Q: What does r²SCAN+rVV10 give for the band of the Si-O stretch of OH bonded to Si (mixed with the symmetric N-C stretch of CH3 bonded to N; the higher in wavenumber of 2 such; one mode per cell) at the reacting site before the step O-Mo(NMe2)3* → O-MoH(NMe2)2* + MeN=CH2 (earlier: Mo(NMe2)4 binds at O-H and loses NMe2 as HNMe2) on hydroxylated (101) face of α-cristobalite SiO<sub>2</sub> with 4.9 OH nm⁻² present as single silanols (1.6 nm² cell) (remark: such values missed their lab check in r2SCAN+rVV10)?
A: The harmonic normal-mode frequency is 957 1/cm.